Computed values

At the transition-state theory on rev-vdW-DF2//r²SCAN+rVV10 level, the etch step Cl2(g) → Cl (near the surface, with no covalent bond to it) + Cl (on a further Si), with none of the surface's bonds parted (the first reaction of Cl2 near the Si-Ge back bond of (*Ge)SiCl3; once the site has reacted with 2 Cl2; Ge in place of three of the site's Si neighbours) on Si(100)-(2×1), with one Cl on each dimer atom (1.18 nm² cell) (remark: r2SCAN+rVV10 missed its lab check on barriers; a higher saddle may lie on the way; another bond may react more easily; includes the strain of a crowded layer) shows a log10 of the rate of crossing the barrier in s⁻¹ (from the gas at 1 Torr, per free site, 25 °C) of -14.5, a log10 of the rate of crossing the barrier in s⁻¹ (from the gas at 1 Torr, per free site, 250 °C) of -7.2, a log10 of the rate of crossing the barrier in s⁻¹ (from the gas at 1 Torr, per free site, 600 °C) of -3.2, a log10 of the rate constant of crossing the barrier in s⁻¹ (from the adsorbed state, 25 °C) of -7.8 and a log10 of the rate constant of crossing the barrier in s⁻¹ (from the adsorbed state, 250 °C) of 0.5.